DFT results

Q: What does r²SCAN give for vanadium at the W position in RuW3 in Pm-3n (1-in-24 replacement)?
A: The substitution energy is -0.68 eV.

Task: estimate the PET-OMat-S (machine-learned potential) result for a neutral vacancy on the Al sublattice (site 3 of 3) in Al3MoNb2N6 in P3m1 (vs. pure elements, 48 atoms/cell).
Answer: ΔEf 6.16 eV

Task: estimate the GGA-PBEsol result for the (100) surface of Ba2HgAsBi in Cmc21 (film 7.2 angstroms in thickness).
Answer: calculated direct band gap 0.686 eV

Q: What does PET-OMat-S+D3(BJ) (machine-learned potential) give for the (010) surface of VSrO3 in P21/m (film 5.9 angstroms in thickness)?
A: The surface energy γ is 0.88 J m-2.

Task: estimate the HISS result for the (001) surface of ZrTe2 in C2/m (film 14.5 angstroms in thickness).
Answer: calculated bandgap 0.00 eV

Task: estimate the GGA-PBEsol result for Co7Ti2 in Fmmm.
Answer: a 4.385 Å, b 8.113 Å, unit cell dimension c 11.58 Å, volumetric mass density 8.197 g/cc, mean NN distance 2.318 Å and shortest interatomic distance 2.192 Å

Task: estimate the r²SCAN result for the (001) surface of NbZr2CN2 in I4/mmm (film 13.7 angstroms in thickness).
Answer: density of states within about 0.2 eV of the Fermi energy 0.301 states/eV per atom

Q: What does GGA-PBEsol give for Mn5RbS8 in C2/m?
A: The volumetric mass density is 4.527 g/cc, the mean NN distance is 2.345 Å, the a is 17.12 Å, the b is 3.283 Å, the unit cell dimension c is 8.307 Å and the β (conventional cell) is 104.3 °.

Task: estimate the r²SCAN result for a neutral O vacancy (site 6 of 8) in Sn12GeSiO16 in P3m1 (30-atom cell, from the pure elements).
Answer: ΔEf 3.93 eV

Task: estimate the BEEF-vdW result for the (100) surface of PtCoFe2 in I-4m2 (film 3.6 angstroms in thickness).
Answer: density of states within about 0.2 eV of the Fermi energy 0.971 states/eV per atom, spin polarization near the Fermi level -61.11 % and largest atomic spin magnetic moment 2.944 μB

Q: What does HSE give for Sn substituting for Pb (next to 2 S and 4 Te) in Pb6SSeTe4 in P1 (1 in 18)?
A: The calculated largest spacing between adjacent energy levels near the Fermi level is 1.026 eV and the calculated energy separation between the highest filled and lowest empty states is 1.026 eV.

Q: What does r²SCAN give for the (110) surface of Al3Pt2Ru2Ti in P4mm (film 10.9 angstroms in thickness)?
A: The surface energy γ is 1.83 J m-2.

Task: estimate the r2SCAN+D3(BJ) result for Hg substituting for In in zinc-blende InAs in F-43m (1 in 16).
Answer: calculated energy separation between the highest filled and lowest empty states 0.000 eV

Q: What does r2SCAN+rVV10 give for the (010) surface of Ag2SiSe3 in P21/c (6.9 Å film)?
A: The EA is 3.87 eV.

In the lab, bulk VO2 (monoclinic, P21/c) shows a band gap of 0.7 eV (low-temperature semiconducting phase).
Q: What does HSE give for the (110) surface of VO2 in Cmcm (film 4.7 angstroms in thickness)?
A: The calculated bandgap is 2.45 eV.

Q: What does HISS give for the (11-20) surface of Al2InPSb2 in P3m1 (film 10.7 angstroms in thickness) (remark: doubtful: this k-mesh is coarse for a metal)?
A: The ionization energy is 5.37 eV.

Q: What does HSE give for NaO2Br in P21/c?
A: The shortest interatomic distance is 1.713 Å.

Task: estimate the LDA+U result for Br at the O position (site 1 of 2) in FeSO4F in C2/c (1-in-16 replacement) (remark: not the ground state).
Answer: net magnetic moment of the simulation cell (spin only) 19 μB and largest atomic spin magnetic moment 4.164 μB

Task: estimate the LDA result for In substituting for Al in LaYAgAl in P4mm (1 in 8).
Answer: density of states within about 0.4 eV of the Fermi energy 0.752 states/eV per atom

Q: What does GGA-PBEsol give for BiInTi4N2 in P-6m2?
A: The bulk modulus K is 140 GPa.

Task: estimate the r²SCAN result for AlRuSrO6 in P312.
Answer: min. optical phonon freq. at Γ (imag. as negative) 116.0 cm⁻¹

Q: What does GGA-PBEsol give for Pt at the Pd position (next to 1 Bi, 7 Pd and 3 Se) in BiPd4Se in C2/m (1-in-16 replacement)?
A: The substitution energy is 0.45 eV.

Task: estimate the WC result for a 2D form of WSTe in Pm (1L nanosheet).
Answer: directionally averaged hole effective mass (harmonic mean) 0.433 m0

Q: What does optPBE-vdW give for the (10-10) surface of HfScP2 in R-3m (film 10.6 angstroms in thickness)?
A: The density of states within about 0.2 eV of the Fermi energy is 0.524 states/eV per atom.

Task: estimate the GGA-PBEsol result for a neutral vacancy on the Bi sublattice in Bi2PtSc6 in P31m (vs. pure elements, 27 atoms/cell).
Answer: ΔEf 3.34 eV

Task: estimate the HSE12 result for hcp Sn.
Answer: density of states within about 0.2 eV of the Fermi energy 0.445 states/eV per atom and ⟨vF⟩ 14.28 10⁵ m/s

Q: What does r²SCAN give for the (110) surface of IrMn2Hf3 in P4/mmm (film 8.9 angstroms in thickness)?
A: The workfunction is 4.35 eV.

Q: What does GGA-PBEsol give for a film with its surfaces parallel to the (101) planes of Al4Cr (t_film ≈ 12 Å, surface ∥ parent {215}_tet, Ga replacing the outermost Al)?
A: The mean NN distance is 2.606 Å, the z_max − z_min of the atomic positions is 11.48 Å and the nearest-neighbour separation between a substitutional atom and the host film is 2.584 Å.

Task: estimate the HSE result for the (010) surface of Pb5STe4 in C2/m (film 9.0 angstroms in thickness).
Answer: surface energy γ 0.22 J m-2

Task: estimate the BEEF-vdW result for Li at the Ag position in ZnAgYLa in F-43m (1-in-8 replacement) (remark: doubtful: it includes the strain energy of another functional's geometry).
Answer: substitution energy 0.57 eV

Task: estimate the r²SCAN result for Sn2Cu2Au3Ag in Pm.
Answer: density of states within about 0.4 eV of the Fermi energy 0.319 states/eV per atom

Q: What does r2SCAN+SOC give for the (110) surface of CuHfSc2 in P4/mmm (film 8.9 angstroms in thickness) (remark: doubtful: it includes the strain energy of another functional's geometry)?
A: The surface energy γ is 1.39 J m-2.